DFT results

We ran dielectric-dependent range-separated hybrid r2SCAN on B on S's site in free-standing monolayer 1T-SnS2 (remark: a further charge may be stable) and found that its ground-state charge for electron chemical potential at midgap is 1 e, its highest stable charge state is 2 e and its most negative stable charge state is -1 e.

When free-standing TiO$_{2}$ in the rutile structure (P42/mnm, (001) slab, thickness = 7 cation layers) (clean surface) is calculated with PBEsol on r2SCAN+rVV10 geometries (remark: not checked against measurements; these methods wrongly put other TiO2 phases below rutile), the energy above the bulk P42/mnm rutile phase is 582.1 meV per cation.

We ran DLPNO-CCSD(T)/CBS//B3LYP-D4 plus ωB97M-V/SMD solvation with no outer waters and a literature proton hydration energy on the loss of H⁺ from the neutral complex [Rh(OH)$_{3}$(H$_{2}$O)$_{3}$] to give [Rh(OH)$_{4}$(H$_{2}$O)$_{2}$]⁻ in water (remark: the same calculation in ωB97M-V/SMD missed its lab check; the method's mean absolute error on like measurements is 4.4 log units) and found that its pKa (25 °C) is 12.3.

When the reaction N-[C4H8O]* + HfCp(NMe2)3 → N-Hf(C5H5)(NMe2)2* + [C4H8O]NMe2* (HfCp(NMe2)3 = (cyclopentadienyl)tris(dimethylamido)hafnium) at a full inhibitor layer of butanal (bound by butanal → C4H8O*; 0.9 per nm²) on a-Si$_{3}$N$_{4}$ with 4.3 NH$_{2}$/nm² and 4.3 NH/nm² (lateral cell area 1.16 nm², under 10 Pa of gas) is calculated with transition-state theory on rev-vdW-DF2//r2SCAN+rVV10 (remark: not checked against measurements; a structure isn't fully relaxed; from a constrained structure, not a true saddle; its edge-sharing tetrahedra may be unusually reactive; one patch of a glass that a learned potential made; the final products' energy is unknown; the slab has a lower form; with estimated vibrations), the lg(r$_{net}$ / s⁻¹) per site, competing pathways excluded, T = 150 °C is -58.1, the lg(r$_{net}$ / s⁻¹) per site, competing pathways excluded, T = 250 °C is -47.8 and the lg(r$_{net}$ / s⁻¹) per site, competing pathways excluded, T = 350 °C is -40.8.

We ran HSE on the $\mathrm{Si_{Y}}$ defect in Al$_{3}$YN$_{4}$ in Cm (ordered alloy, chemical potentials referenced to the elemental phases) (remark: a hybrid suits this metal reservoir poorly; not checked against measurements) and found that its energy of defect formation with the Fermi level at the gap centre is -1.51 eV, its energetically most favorable charge state, Fermi level halfway between VBM and CBM is 1 e and its formation energy E$_{f}$ of the defect with charge +1 for a Fermi level at the top of the valence band is -3.38 eV.

When the etch step (*O)2SiCl2 + HCl(g) → (*O)SiCl3 + *OH (HCl breaking the Si-O back bond; once the site has reacted with 1 HCl) on amorphous SiO2 with 4.1 OH per nm² (at the Si that starts bonded to O at 1.60, O at 1.61, Cl at 2.03 and Cl at 2.04 Å, whose 1.61 Å bond breaks, 1.45 nm² cell) is calculated with HSE06-D3(BJ)//r2SCAN+rVV10 with a CCSD(T) cluster correction (remark: r2SCAN+rVV10 missed its lab check on barriers; one patch of a glass that a learned potential made; one site of one small amorphous model; the surface is metastable, as it has a lower form), the activation energy from the adsorbed state is 1.69 eV, the E$_{TS}$ (relative to separated reactants) is 1.28 eV and the reverse barrier height is 1.28 eV.

We ran r²SCAN on an interstitial O$_{2}$ molecule in a-InGaZnO of composition In:Ga:Zn = 3:1:1 (cavity-adjacent position occupied in the 0 charge state by spin-triplet O$_{2}$, both O atoms uncoordinated by metal) (remark: a learned potential made the glass; not checked against measurements, and a related check on crystals missed; one site in one model; in a larger cell the conduction band may take its electrons; includes a lasting rearrangement of the glass) and found that its (−2/−1) level's depth below the conduction band minimum is -0.06 eV.

When gaseous AlCl2(OCH2CF3) (name: dichloro(2,2,2-trifluoroethoxo)aluminium) is calculated with binary-encounter-Bethe (BEB) theory on Hartree-Fock orbitals with an ωB97M-V threshold (remark: not checked against measurements), the total ionisation cross section σ$_{ion}$ for 100 eV electrons is 15.2 Å², the total ionisation cross section σ$_{ion}$ for 200 eV electrons is 12.8 Å², the total ionisation cross section σ$_{ion}$ for 500 eV electrons is 7.89 Å² and the total ionisation cross section σ$_{ion}$ for 1000 eV electrons is 4.89 Å².

We ran r2SCAN with HSE06 band edges on the $\mathrm{B_{Zr}}$ defect in t-zirconium dioxide (μ$_{i}$ = μ$_{i}$(pure element) for every species) (remark: not checked against measurements) and found that its energy of defect formation with the Fermi level at the gap centre is 6.02 eV and its energetically most favorable charge state, Fermi level halfway between VBM and CBM is -1 e.

When the Σ35 (513)[11-2] symmetric tilt grain boundary in fcc Al is calculated with LAK + Landauer transport (remark: the same calculation in r2SCAN missed its lab check), the specific resistance is 0.353 fΩ m², the average probability of electron reflection is 32.6 % and the area-normalized Landauer conductance is 0.9252 ×10¹⁵ S/m².

When the aqueous cleavage of the Ga-O bond of Ga(OH)2(H2O)-OSn(OH)3 (a cluster model of an oxide of In, Ga, Zn or Sn, such as IGZO or ITO) by F⁻ (microsolvated by 3 extra waters, 1 mol/L etchant, metal binds the entering ligand first) is calculated with r2SCAN-D4/SMD//B3LYP-D4 (remark: this method missed its lab check; the change with temperature is unreliable; the metal has fewer neighbors than in many solids, so may react far more easily than its film; the metal may hold too few waters; ωB97M-V's barriers on metals are below measured ones; forms with a further bridge, which can be much lower, were left out), the log10 of the pseudo-first-order Eyring rate constant per bond in s⁻¹ at 80 °C and 1 mol/L etchant is 9.4.

We ran HSE06-D3//r2SCAN+rVV10 on adsorbed HfCl$_{4}$ on a fluorinated monoclinic HfO$_{2}$ ($\bar{1}$11) surface carrying 18.3 F atoms per nm² (molecular adsorbate, areal density 0.76 nm⁻²) (remark: not checked against measurements; partly dissociated, with a bond stretched by over 18%; the surface is metastable, as it has a lower form; a bond of the surface opens) and found that its adsorption energy, defined as E(adsorbate/surface) − E(surface) − E(free adsorbate) is -1.10 eV.

When gaseous YMe2⁻ (singlet, anion of: dimethylyttrium) is calculated with ωB97X-D3(BJ), the ZPVE is 1.769 eV.

We ran DD-RSH-CAM on the $\mathrm{Ca_{Si}}$ defect in c-silicon (remark: a charge may not be stable) and found that its lowest stable charge state is -2 e.

We ran r2SCAN-D4//ωB97X-D3(BJ) on the reaction Zn(SiCl$_{3}$)Cl(g) → ZnCl(g) + SiCl$_{3}$(g) (remark: not checked against measurements) and found that its BDE at 0 K is 2.88 eV.

When a bilayer of H-WSTe (Te-W-S from the bottom) on MoSe2 midway between AbA BaB and AbA CbC stacking (stacking written from the bottom layer up, anion sites capitalized, lattice mismatch fully accommodated by strain) is calculated with r2SCAN+rVV10 (remark: not checked against measurements), the energy difference ΔE with respect to the AbA BaB stacking order is 29.35 meV per unit cell, the interlayer spacing d (between the facing atomic planes) is 3.599 Å and the potential step (top vacuum minus bottom vacuum) is -1326.0 mV.

When N on O's site in amorphous InGaZnO4 (at an O site originally bonded to Ga at 1.92 Å, Zn at 1.94 Å, Zn at 1.99 Å, Zn at 2.06 Å, Fermi level at the conduction band minimum, against ½N2 and ½O2) is calculated with DD-PBE0 (remark: a learned potential made the glass; not checked against measurements, and a related check on crystals missed; one site in one model), the E$_{f}$ (q = +1) is 6.41 eV and the E$_{f}$ (q = -1) is 3.19 eV.

We ran r²SCAN on F-doped amorphous In-Zn-O (one F_O, In:Zn = 1:2) (q = +1, Zn–F–In bridging fluoride, 2.02 Å to Zn and 2.20 Å to In) (remark: a learned potential made the glass) and found that its harmonic frequency of the defect's highest localized mode with the host clamped is 373 cm-1 and its Bader charge of that F is -0.81 e.

When the gas-phase dissociative electron attachment e⁻ + TaCl5(NHMe2) → TaCl4(NHMe2) + Cl⁻ is calculated with ωB97M-V//ωB97X-D3(BJ) (remark: not checked against measurements), the minimum energy thermochemically required for the reaction at 0 K is -0.03 eV.

We ran scalar-relativistic Hartree-Fock on an isolated neutral Cd–In atom pair (lowest-energy state found, with respect to the isolated atoms) (remark: not checked against measurements) and found that its two-body interaction energy at 0.8 Å separation is 667.5 eV, its two-body interaction energy at 0.9 Å separation is 422.5 eV, its two-body interaction energy at 1 Å separation is 275.2 eV, its two-body interaction energy at 1.1 Å separation is 183.4 eV, its two-body interaction energy at 1.2 Å separation is 120.2 eV and its two-body interaction energy at 1.3 Å separation is 78.03 eV.

When Li adatom on free-standing O-doped 1H-MoSe$_{2}$ monolayer (one upper-face Se replaced by O) (adsorbed from above) is calculated with r2SCAN+rVV10, the Bader charge on the Li atom is 0.92 e, the nearest-neighbor Li–O distance is 1.83 Å, the nearest-neighbor Li–Se distance is 2.68 Å and the nearest-neighbor Li–Mo distance is 2.83 Å.

We ran transition-state theory on ωB97M-V//PBE0-D3(BJ) on the gas-phase reaction AsI3 + H2O → AsI2(OH) + HI (remark: not checked against measurements; the barrier from the reactants' complex may be much higher) and found that its log10 of the pseudo-first-order rate constant in s⁻¹ at 100 Pa of co-reactant and 200 °C is -5.4, its log10 of the pseudo-first-order rate constant in s⁻¹ at 100 Pa of co-reactant and 300 °C is -4.0 and its log10 of the pseudo-first-order rate constant in s⁻¹ at 100 Pa of co-reactant and 400 °C is -2.9.

When an isolated pair of neutral He and Cs atoms (lowest electronic state found) is calculated with scalar-relativistic r2SCAN, the E(HOMO) at a distance of 0.8 Å is -2.54 eV, the E(HOMO) at a distance of 0.9 Å is -2.61 eV, the E(HOMO) at a distance of 1 Å is -2.63 eV, the E(HOMO) at a distance of 1.1 Å is -2.60 eV, the E(HOMO) at a distance of 1.2 Å is -2.52 eV and the E(HOMO) at a distance of 1.3 Å is -2.44 eV.

We ran GGA-PBEsol on tetragonal P42/nmc Hf$_{0.5}$Zr$_{0.5}$O$_{2}$ co-doped with Nb on 6.25% of cation sites and N on 3.12% of anion sites (fully relaxed, single Hf$_{15}$Zr$_{15}$Nb$_{2}$O$_{62}$N$_{2}$ SQS) (remark: the same calculation in r2SCAN+rVV10 missed its lab check; functionals disagree widely) and found that its one third of the trace of the static dielectric tensor at fixed strain is 65.0, its lowest principal low-frequency permittivity at constant strain, electronic plus ionic is 19.7, its middle principal static relative permittivity at fixed strain is 73.9 and its largest principal static dielectric constant at fixed strain is 101.3.